Calculated properties

* NbIn (P21/m): HSE06 computed bandgap 0.00 eV
* NaLaSe2 (R-3m, no. 166): MS2 computed bandgap 2.38 eV
* Ta4CuNiAl4 (Amm2, no. 38): LDA computed bandgap 0.00 eV
* Hf6PtAl2 (P-62m, no. 189), -3% biaxial strain in (11-20), no Poisson relaxation: HSE06 computed bandgap 0.00 eV
* RbLi2BiBr3Cl3 (P1, no. 1): HISS computed bandgap 4.81 eV
* cristobalite-type BAsO4, ε_biax = +1.2% in the (110) plane: HSE06 computed bandgap 6.80 eV
* chalcopyrite ZnSiN2: HSE06 computed bandgap 4.59 eV
* NaLiAl2O4 (R-3m), 2 + 2 superlattice: HSE06 computed bandgap 7.23 eV
* MnFe2In (Fm-3m, no. 225): HSE03 computed bandgap 0.00 eV
* Mg3S2Se (Immm): WC computed bandgap 2.27 eV
* Ti6BAs2 (P-62m): PBEsol computed bandgap 0.00 eV
* RbInTe2 (I4/mcm, no. 140): HSE06 computed bandgap 1.82 eV